DFT results

A molybdenum dopant on an indium site neighboring a magnesium dopant on an indium site (MoIn–MgIn) in cubic In2O3 (charge +1, spin 1/2, on the In site with 6 O at a mean 2.18 Å and the In site with 6 O at a mean 2.19 Å, about C1 symmetry, nucleus: In with 6 O at 2.12 to 2.27 Å, 3.4 Å from the atom with the most spin) was studied in r2SCAN on HSE06 geometries, where its C_Q(¹¹⁵In) equals 118 MHz and its N↑ − N↓ in the atom's Voronoi cell equals 0.011 electrons.